{"formula": "SmHo2Ni2", "sg": "C2/m", "case": "interstitial H", "xc": "r²SCAN", "remark": "4f moments left out", "Eb of one added H atom [eV]": 0.93, "relaxation volume of one H interstitial [Å3]": 3.2, "M_tot(host cell + one H atom) − M_tot(host cell) [μB]": -1.32}
{"formula": "hexagonal ReB2", "case": "hydrogen interstitial (H(i))", "xc": "r²SCAN", "Eb of one added H atom [eV]": -1.09, "relaxation volume of one H interstitial [Å3]": 2.6, "M_tot(host cell + one H atom) − M_tot(host cell) [μB]": 0.00}
{"formula": "CaAl6", "sg": "P42/mnm, #136", "case": "hydrogen interstitial (H(i))", "xc": "r²SCAN", "Eb of one added H atom [eV]": -0.24, "relaxation volume of one H interstitial [Å3]": 2.4, "M_tot(host cell + one H atom) − M_tot(host cell) [μB]": 0.00}
{"formula": "Na4MgMo3O12", "sg": "Ia-3, #206", "case": "hydrogen interstitial (H(i))", "xc": "r²SCAN", "Eb of one added H atom [eV]": -1.05, "relaxation volume of one H interstitial [Å3]": 9.9, "M_tot(host cell + one H atom) − M_tot(host cell) [μB]": 1}
{"formula": "CaY2Cu4", "sg": "Immm, #71", "case": "hydrogen interstitial (H(i))", "xc": "r²SCAN", "Eb of one added H atom [eV]": 0.87, "relaxation volume of one H interstitial [Å3]": -0.9, "M_tot(host cell + one H atom) − M_tot(host cell) [μB]": 0.00}
{"formula": "GdNi4As2", "sg": "P42/mnm, #136", "case": "hydrogen interstitial (H(i))", "xc": "r²SCAN", "Eb of one added H atom [eV]": 0.05, "relaxation volume of one H interstitial [Å3]": 3.7, "M_tot(host cell + one H atom) − M_tot(host cell) [μB]": 0.00}